Simulation summary

r2SCAN meta-GGA gives the amorphous zirconia/Y₃Bi interface (remark: a learned potential made the glass) a metal work function after separation from the dielectric of 3.06 eV.
r2SCAN meta-GGA gives the amorphous hafnium oxide/Al₃Cd interface (remark: a learned potential made the glass) a metal work function after separation from the dielectric of 4.13 eV and a work of separation W_sep without relaxation of 2.01 J m-2.
r2SCAN meta-GGA gives the amorphous alumina/CaNi interface (remark: a learned potential made the glass) a metal work function after separation from the dielectric of 2.71 eV and a work of separation W_sep without relaxation of 2.23 J m-2.
r2SCAN meta-GGA predicts that the amorphous zirconia/AuBa interface (remark: a learned potential made the glass) has a metal work function after separation from the dielectric of 2.41 eV and a work of separation W_sep without relaxation of 2.02 J m-2.
r2SCAN meta-GGA gives the amorphous hafnium oxide/barium interface (remark: a learned potential made the glass) a metal work function after separation from the dielectric of 2.31 eV.
r2SCAN meta-GGA predicts that the amorphous zirconia/osmium interface (remark: a learned potential made the glass) has a metal work function after separation from the dielectric of 4.88 eV and a work of separation W_sep without relaxation of 2.54 J m-2.
r2SCAN meta-GGA gives the amorphous zirconia/SbTi interface (remark: a learned potential made the glass) a metal work function after separation from the dielectric of 3.78 eV and a work of separation W_sep without relaxation of 1.43 J m-2.
r2SCAN meta-GGA predicts that HfTi on amorphous HfO2 (remark: a learned potential made the glass) has a metal work function after separation from the dielectric of 3.57 eV and a work of separation W_sep without relaxation of 4.14 J m-2.